Simulation summary

Compound  Method  Remark  Eth (thermochemical, 0 K) [eV]
the gas-phase ion-pair formation e⁻ + TaO(OH) → Ta(OH)⁺ + O⁻ + e⁻  ωB97M-V//ωB97X-D3(BJ)  not checked against measurements; spin-contaminated; a ground state's spin is unsure  13.47